Calculated properties

When Na4SiGeO6 (Cm) is calculated with PBE0 (remark: doubtful: it includes the strain energy of another functional's geometry), the energy of mixing ΔE_mix (reference states: Na2SiO3 and Na2GeO3, both in space group Cmc21) is 2.55 meV per atom.